Mg₃Ca (space group #221), in the Mg₃Y lattice / r2SCAN / lowest optical phonon frequency at Γ (imaginary shown as negative): 157.8 1/cm / λe-ph: 0.281 / electronic mean free path at T = 300 K: 14.63 nm
Ba4SiGeS4Se4 (space group Pm) / r2SCAN / lowest optical phonon frequency at Γ (imaginary shown as negative): 49.62 1/cm / direction-averaged optical dielectric constant: 4.815 / n∞ (orientational average): 2.194
Sr₄PbS₅ (space group #87) / PBEsol / lowest optical phonon frequency at Γ (imaginary shown as negative): 51.93 1/cm / direction-averaged optical dielectric constant: 6.112 / n∞ (orientational average): 2.472 / Δn (ne − no): 0.233
Ga₃Al₃B₂P₈ (space group #160) / PBEsol / lowest optical phonon frequency at Γ (imaginary shown as negative): 45.53 1/cm
CdHg₅S₂Te₄ (space group #156) / MACE-MPA-0 (machine-learned potential) / lowest optical phonon frequency at Γ (imaginary shown as negative): 15.03 1/cm
Sc₂NbSiO₇ (space group #8) / r2SCAN / lowest optical phonon frequency at Γ (imaginary shown as negative): 117.4 1/cm
NiCuP₂ (space group #164) / HSE06 / lowest optical phonon frequency at Γ (imaginary shown as negative): 73.92 1/cm
Sr₂Au (space group #139) / HSE06 / lowest optical phonon frequency at Γ (imaginary shown as negative): 61.54 1/cm
Ti₂CdN (space group #63) / PBEsol / lowest optical phonon frequency at Γ (imaginary shown as negative): 46.93 1/cm
B₅N₄P (space group #82) / PET-OMat-S (machine-learned potential) / lowest optical phonon frequency at Γ (imaginary shown as negative): 490.7 1/cm / direction-averaged lattice contribution to the thermal conductivity at 300 K: 179.7 W/(m K) / κph(300 K) perpendicular to the c axis: 177.4 W/(m K) / c-axis lattice thermal conductivity at 300 K: 184.2 W/(m K) / average lattice thermal conductivity of the isotopically pure crystal at 300 K: 205.0 W/(m K)
HfRuAl₂ (space group #216) / PBEsol / lowest optical phonon frequency at Γ (imaginary shown as negative): 151.3 1/cm
B2 cobalt monosilicide, biaxial ε∥ = -1.5%, (001) plane / PET-OMat-S (machine-learned potential) / lowest optical phonon frequency at Γ (imaginary shown as negative): 259.0 1/cm
barium fluorotitanate (space group #67), in the BaZrF₆ lattice / r2SCAN / lowest optical phonon frequency at Γ (imaginary shown as negative): -179.2 1/cm
TiPtGa (space group #194) / MACE-MPA-0 (machine-learned potential) / lowest optical phonon frequency at Γ (imaginary shown as negative): 75.48 1/cm
V₂Pd (space group #129), P = 2 GPa / PET-OMat-S (machine-learned potential) / lowest optical phonon frequency at Γ (imaginary shown as negative): 85.55 1/cm
Au₃InSb₂ (space group #139) / SevenNet-l3i5 (machine-learned potential) / lowest optical phonon frequency at Γ (imaginary shown as negative): 15.61 1/cm
TaHfC₂ (space group #160) / SevenNet-0 (machine-learned potential) / lowest optical phonon frequency at Γ (imaginary shown as negative): 105.5 1/cm
GaAsS₄ (space group #82) / r2SCAN / lowest optical phonon frequency at Γ (imaginary shown as negative): 92.25 1/cm / direction-averaged optical dielectric constant: 5.397 / n∞ (orientational average): 2.323 / Δn (ne − no): 0.061
Co2AlGe2 (space group P-3m1), -2% biaxial strain in the (0001) plane / HSE06 / lowest optical phonon frequency at Γ (imaginary shown as negative): 167.0 1/cm
Zr₂S (space group #194) / optPBE-vdW / lowest optical phonon frequency at Γ (imaginary shown as negative): 84.28 1/cm
Na₆OTe₂ (space group #164) / PET-OMat-S (machine-learned potential) / lowest optical phonon frequency at Γ (imaginary shown as negative): 36.84 1/cm / direction-averaged lattice contribution to the thermal conductivity at 300 K: 0.844 W/(m K) / κph(300 K) perpendicular to the c axis: 0.766 W/(m K) / c-axis lattice thermal conductivity at 300 K: 1.001 W/(m K) / average lattice thermal conductivity of the isotopically pure crystal at 300 K: 0.846 W/(m K)
Nb₂Pd (space group #140) / r2SCAN / lowest optical phonon frequency at Γ (imaginary shown as negative): 77.88 1/cm
AgCu (space group #141) / PBEsol / lowest optical phonon frequency at Γ (imaginary shown as negative): 123.3 1/cm
SnTe (space group Pnma), at 2 GPa / rVV10 / lowest optical phonon frequency at Γ (imaginary shown as negative): 19.30 1/cm
WHfVO₆ (space group #149) / PBEsol (remark: not the ground state) / lowest optical phonon frequency at Γ (imaginary shown as negative): 109.2 1/cm
Sn₄Ge₇C (space group #156) / PET-OMat-S (machine-learned potential) / lowest optical phonon frequency at Γ (imaginary shown as negative): 23.95 1/cm
Cr4N (space group Cmmm), at 2.5 GPa / MACE-MPA-0 (machine-learned potential) / lowest optical phonon frequency at Γ (imaginary shown as negative): 79.98 1/cm
SrNi₂Ga₃ (space group #191) / PBEsol / lowest optical phonon frequency at Γ (imaginary shown as negative): 102.7 1/cm / basal-plane ρe-ph at 300 K: 39.52 μΩ·cm / phonon contribution to the c-axis resistivity at 300 K: 21.90 μΩ·cm / λe-ph: 0.796 / electronic mean free path at T = 300 K: 3.712 nm
Y3AsTe2 (space group P-3m1), +1.5% biaxial strain in the (0001) plane, other dimensions held / r2SCAN / lowest optical phonon frequency at Γ (imaginary shown as negative): 76.31 1/cm
Ta₂V₃Re (space group #166) / PBEsol / lowest optical phonon frequency at Γ (imaginary shown as negative): 143.6 1/cm
2H-VTe2 (space group P63/mmc) / HSE06+D3(BJ) / lowest optical phonon frequency at Γ (imaginary shown as negative): 28.49 1/cm
ordered Hf₀.₂₅Zr₀.₇₅Ag₂ (space group #71), in the HfZr₃Pd₈ lattice / PBEsol / lowest optical phonon frequency at Γ (imaginary shown as negative): -39.41 1/cm